Simulation summary

amorphous HfO$_2$ with 6.7×10¹⁴ OH/cm², reaction FC6H4NH2* → FC6H4NH2 at a full inhibitor layer of FC6H4NH2 (bound by FC6H4NH2 + OH* → C6H5NF* + H2O; 3.3 per nm²), 1.19 nm² periodic slab model by transition-state theory on r²SCAN+rVV10 (remark: this method missed its lab check on layers' densities and losses; one patch of a glass that a learned potential made; the saddle may be that of another motion) -> Arrhenius activation energy of the forward reaction at 250 °C 0.42 eV, log10 of the forward-reaction A-factor (in 1/s) at 250 °C 13.3, log10 of the forward reaction rate constant in s⁻¹, T = 250 °C 9.3, log10 of the back-reaction rate constant in s⁻¹ at 250 °C 9.1